First-principles data

| formula | symmetry | theory | lattice constant a [Å] | lattice constant b [Å] | lattice constant c [Å] | density [g/cm³] | mean distance to the nearest neighbour [Å] | β of the conventional cell [°] | expt. |
|---|---|---|---|---|---|---|---|---|---|
| KLaSiS<sub>4</sub> | P2<sub>1</sub>/m | r2SCAN | 6.611 | 6.616 | 8.710 | 3.049 | 2.391 | 107.1 | KLaSiS4 (monoclinic): density 3.127 g/cm³ (single crystal, from X-ray cell) |